We ran r²SCAN on hexagonal Au-Cu-Ga compound Au3Cu3Ga(0001) surface in P6_3/m, No. 176 (6.7 Å film) and found that its surface energy per unit area is 0.99 J/m².